crystal, symmetry, case, theory, remark, result, observed
DyCu31O48, #146, -, r²SCAN+U, 4f moments left out, largest atomic moment 0.90 μB; magnetisation 0.03 T, -
Cs4MgAl3Si4, #111, -, r²SCAN, -, bulk modulus 16 GPa, -
ZnAl2, P-3m1, "(0001) surface, another cut", r²SCAN, -, work function 4.0 eV, -
Dy6Ni16Al7, Fm-3m, -, r²SCAN, -, formation energy -0.6 eV per atom, -
Ca7BeMn8Te8O48, #1, -, r²SCAN+U, -, density 4.69 g/cm³; energy above competing phases 22 meV/atom, -
NaRhIrP, Cmcm, -, GGA-PBEsol, -, volume 17 Å³ per atom, -
inverse spinel Zn2SnO4, #74, -, r²SCANh, -, computed band gap 2.6 eV, -
Cs3Mo3(PO4)(SO4)5, #1, -, r²SCAN+U, the magnetic order is undecided, net magnetic moment 0.2 μB per atom, -
(20-21) alpha-Co surface, #194, -, r²SCAN, -, surface energy 2.5 J/m², "Co (β (HCP), P63/mmc): mean surface energy = 2.1 J/m²"
(111) Hf3BN surface, #62, -, r²SCAN, -, surface energy 2.6 J/m², -
CaZrSb, P4/nmm, -, r²SCAN+rVV10, -, density 5.29 g/cm³; energy above competing phases 21 meV/atom; cohesive energy 4.59 eV/atom; states at Fermi level 0.27 per eV per atom, -
(210) Cs2GeCl4 surface, #62, -, r²SCAN+rVV10, -, surface energy 0.2 J/m², -
BaHgCd2GeS6, #9, -, HSE, -, net magnetic moment 0.0 μB per atom, -
Ca24Mg7PtO32, #12, -, PBE0, -, largest atomic moment 1.27 μB; magnetisation 0.03 T, -
MgTi3Ta2C6, #12, -, r²SCAN, -, density 7.81 g/cm³; energy above competing phases 123 meV/atom; cohesive energy 7.10 eV/atom; states at Fermi level 0.14 per eV per atom, -
(10-13) Ca4Zn2As2Te3 surface, #164, -, r²SCAN, -, ionization potential 4.5 eV, -
La3InSe6, Cmc21, (021) surface, r²SCAN+rVV10, -, surface energy 0.6 J/m², -
LiTlMg2Zn4S8, #81, -, r²SCAN+rVV10, -, volume 21 Å³ per atom, -
LiSiB6, #166, -, HSE, -, computed least direct gap 2.97 eV, -
ReCo3Al4, #166, -, r²SCAN, -, root-mean-square Fermi velocity 4.58 10⁵ m/s; plasma frequency along a 4.56 eV; plasma frequency along b 4.56 eV; plasma frequency along c 3.84 eV, -
CoAlO3, #161, spin polarization neglected, r²SCAN, -, density 5.24 g/cm³; cohesive energy 5.67 eV/atom, -
TaSeS, #5, -, r²SCAN+rVV10, -, net magnetic moment 0.0 μB per atom, -
Zn2TiO4, #122, -, r²SCAN+rVV10, -, "electrons' distance to the next band at their edge 0.73 eV; holes' least distance to the next band, among the states near their edge 0.00 eV; hole mass in the lightest direction 2.88 mₑ; hole mass in the heaviest direction 5.50 mₑ; distance from the holes' edge to the other spin's 0.00 eV; holes' distance to the next band at their edge 0.15 eV", -
(01-11) NiZrTe2 surface, #164, spin polarization neglected, r²SCAN, -, work function 4.2 eV, -